Calculated properties

crystal	case	theory	remark	change in vacuum level on adsorption (after minus before) [eV]
hydroxylated α-cristobalite SiO₂(101) (single silanols, 4.9 OH/nm²)	intact adsorbed GaCl3, coverage 0.61 per nm²	r2SCAN on r2SCAN+rVV10 geometries	-	0.45
am-HfO₂ with a surface OH concentration of 6.7 per nm²	intact adsorbed CO, coverage 0.84 per nm²	r2SCAN on r2SCAN+rVV10 geometries	one small patch, and a learned potential made the glass	-0.07
Si(100)-p(2×2) (clean, buckled dimers)	intact adsorbed Sn(NMe2)4, coverage 0.85 per nm²	r2SCAN on r2SCAN+rVV10 geometries	at best metastable, as a reacted form is lower	-1.14
am-Al₂O₃ with a surface OH concentration of 7.2 per nm²	intact adsorbed SiBr4, coverage 0.90 per nm²	r2SCAN on r2SCAN+rVV10 geometries	one small patch, and a learned potential made the glass; the surface is metastable, as it has a lower form; at best metastable, as a reacted form is lower	1.02
NH₂- and NH-covered beta-phase Si₃N₄(0001) (6.0 and 6.0 per nm², respectively)	adsorbed product of the step N-H* + Hf(NEtMe)4 → N-Hf(NEtMe)3* + HNEtMe, coverage 0.67 per nm²	r2SCAN on r2SCAN+rVV10 geometries	the product may have lower forms	0.52
bare non-crystalline InGaZnO₄	intact adsorbed XeF2, coverage 0.86 per nm²	r2SCAN on r2SCAN+rVV10 geometries	one small patch, and a learned potential made the glass; at best metastable, as a reacted form is lower	-0.39
clean AlN(101̄0) surface	reacted SF6 (split into F3S (on N) and 3 × F (on Al)), coverage 1.08 per nm²	r2SCAN on r2SCAN+rVV10 geometries	other products may be lower	0.47